3C-SiC, gold interstitial defect, charge state +1, free-carrier scattering neglected, defect concentration 1 × 10²⁰ cm⁻³, T = 300 K, RTA | r²SCAN + T-matrix and Boltzmann transport (remark: this method missed its lab check on dopants that give free carriers; the defect's scattering is probably a little low) | phonon frequency at 50% cumulative lattice thermal conductivity: 5.4 THz | mean free path below which phonons carry 50% of the heat: 130 nm